We ran DFT-r2SCAN on V_O + N near the interface of a-HfO2 on a-InGa3Zn2O8 (in the amorphous InGa3Zn2O8, 1.4 Å away from interface 1) (remark: one site in one model; the glass itself may hold the carrier; the passivant doesn't stay bonded at the defect; the defect moves or rebonds away from this site; a nearby site is lower; a lower state of another sort isn't counted; includes a wider rearrangement of the stack; an unsure charge correction; its depth differs with its charge; the same calculation in HSE06 missed its lab check) and found that its transition level above valence band of amorphous InGa3Zn2O8 (+4/+3) is 1.69 eV.